Calculated properties

- SnPt2S6 [C2/m]: r2SCAN+rVV10 (remark: doubtful: it includes the strain energy of another functional's geometry) formation energy -0.54 eV per atom
- TaS4 [P4/mcc]: MS2 (remark: doubtful: it includes the strain energy of another functional's geometry) formation energy -0.61 eV per atom
- Cd3SSe2 [Cmc2_1]: DFT (r2SCAN) formation energy -0.76 eV per atom
- TiNbC2 [R-3m]: DFT-PBEsol formation energy -0.81 eV per atom
- KLaZrTiO6 [I-4]: DFT-PBEsol formation energy -3.21 eV per atom
- CsKSe3 [Cmc2_1]: PET-MAD-S 1.6 (machine-learned potential) formation energy -0.99 eV per atom
- MgZnSiO4 [Imma]: DFT-PBEsol formation energy -2.43 eV per atom
- Al3N2P [P3m1]: DFT (LDA) (remark: doubtful: it includes the strain energy of another functional's geometry) formation energy -1.06 eV per atom